Simulation summary

1. SrYNi₂Ge₄ (C2), lanthanum at the strontium position (La_Sr), 1 of 4 replaced: HSE density of states within about 0.4 eV of the Fermi energy 0.306 states/eV per atom